DFT results

K2TeO3 [P-3] by DFT-r2SCAN → electron polaron level depth (E_CBM − ε_pol) 1.68 eV, self-trapping energy of the electron polaron 0.63 eV, Te-centered electron polaron level depth 1.68 eV